Within r²SCAN, CoBaN3 (Cmcm) is found to have a theoretical band gap of 0.0 eV.
Within r²SCAN, Al3PtLa2 (R-3m) (remark: metallic, and in good metals electrons carry most of the heat) is found to have an electronic thermal conductivity by Wiedemann Franz at 300 K of 23 W/(m K), a bulk over shear modulus of 1.98, a longitudinal sound speed of 4.51 km/s, a transverse sound speed of 2.48 km/s, a mean sound speed of 2.76 km/s, a Debye temperature of 297 K and a minimum lattice thermal conductivity of 0.69 W/(m K).
ordered LaTe0.5S0.5 (R-3m) was studied in r²SCAN+rVV10, where its plasma frequency equals 2.21 eV, its rms Fermi velocity equals 4.27 ×10⁵ m/s, its resistivity times mean free path equals 45.2 ×10⁻¹⁶ Ω m², its lowest plasma frequency equals 1.22 eV, its highest plasma frequency equals 2.57 eV and its resistivity times mean free path along best axis equals 34.2 ×10⁻¹⁶ Ω m².
Within r²SCAN, YCo6Ga6 (Immm) is found to have a nearest neighbours (Co–Co) of 2.47 Å, a nearest neighbours (Co–Ga) of 2.49 Å and a nearest neighbours (Y–Ga) of 2.91 Å.
Within r²SCAN, In4RhNiEu2 (Amm2) is found to have a states at the Fermi level of 0.72 per eV per atom.
Ca3ZnAl4O10 (Pca21) was studied in r²SCAN, where its formation energy equals -3.1 eV/atom.
Within r²SCAN, SnBeTh (P6_3/mmc) is found to have an interband ε2 (0.5 eV) of 42, an interband ε2 (0.75 eV) of 38, an interband ε2 (1 eV) of 29, an interband ε2 (1.25 eV) of 26, an interband ε2 (1.5 eV) of 29 and an interband ε2 (2 eV) of 15.
Within r²SCAN, PtAu2Zn8 (C2/m) is found to have a theoretical band gap of 0.0 eV.
Within r²SCAN, Bi3TeO9B (P6_3) is found to have an electron mass (in the ab plane) of 0.58 m_e and an electron mass (along c) of 0.72 m_e.
Within r²SCAN, Sc2AlSi2 (Immm) is found to have an elastic constant (C11) of 208 GPa, an elastic constant (C12) of 82.4 GPa, an elastic constant (C13) of 51.1 GPa, an elastic constant (C22) of 166 GPa, an elastic constant (C23) of 57.3 GPa and an elastic constant (C33) of 204 GPa.
Within r²SCAN, Zr2MgN (R3m) is found to have a mean interband ε2 from 800 to 2500 nm of 23.
Within HSE, Bi2ZnCa2 (Cmc2_1) is found to have a theoretical least direct gap of 0.43 eV and a theoretical band gap with spin-orbit coupling of 0.00 eV.
Within r²SCAN, Al5Ni4V (P4/mmm) is found to have a nearest neighbours (Ni–Al) of 2.47 Å and a nearest neighbours (V–Al) of 2.76 Å.
VNb2Se6 (P-1) was studied in r²SCAN+rVV10, where its bulk over shear modulus equals 1.58, its longitudinal sound speed equals 3.10 km/s, its transverse sound speed equals 1.81 km/s, its mean sound speed equals 2.01 km/s, its Debye temperature equals 211 K and its minimum lattice thermal conductivity equals 0.47 W/(m K).
Rh3ScGe2 (P6_3/mmc) was studied in r²SCAN, where its colour CIELAB (L*) equals 73, its colour CIELAB (a*) equals 3, its colour CIELAB (b*) equals 1 and its colour CIELAB (C*) equals 3.
AgBaO2 (Cmcm) was studied in r²SCAN, where its daylight through a 10 nm film equals 82 %, its width of hyperbolic range equals 2.11 eV and its mean interband ε2 from 800 to 2500 nm equals 0.02.
Within r²SCAN, PdCo3Hf8 (C222) is found to have a states at the Fermi level of 0.62 per eV per atom.
Pd2Ni2Ti2ZrAs4 (Pm) was studied in r²SCAN, where its mean Bader basin volume (Zr) equals 13.5 Å³, its mean Bader basin volume (Ti) equals 10.4 Å³, its mean Bader basin volume (Ni) equals 12.7 Å³, its mean Bader basin volume (Pd) equals 18.4 Å³ and its mean Bader basin volume (As) equals 20.4 Å³.
Within HSE, Pu2MgK3O9 (P-3m1) is found to have a theoretical band gap of 2.3 eV.
Na3GeSe3 (P2_1/c) was studied in HSE, where its theoretical least direct gap equals 2.94 eV and its theoretical band gap with spin-orbit coupling equals 2.88 eV.
Within r²SCAN, AlMn8Zr2Hf (P3m1) is found to have a states at the Fermi level per eV per atom of its element (Hf 5d) of 0.71, a states at the Fermi level per eV per atom of its element (Zr 4d) of 0.64, a states at the Fermi level per eV per atom of its element (Mn 3d) of 0.53 and a states at the Fermi level per eV per atom of its element (Al 3p) of 0.23.
Within r²SCAN, Co6YSi6 (P6/mmm) is found to have a resistivity times mean free path along worst axis of 55.3 ×10⁻¹⁶ Ω m².
C2H9NO6P2 (P-1) was studied in HSE, where its theoretical least direct gap equals 7.60 eV and its theoretical band gap with spin-orbit coupling equals 7.53 eV.
GaRh5Ca2B2 (P4/mbm) was studied in r²SCAN, where its nearest neighbours (Rh–B) equals 2.19 Å, its nearest neighbours (Rh–Ga) equals 2.67 Å and its nearest neighbours (Ca–B) equals 2.72 Å.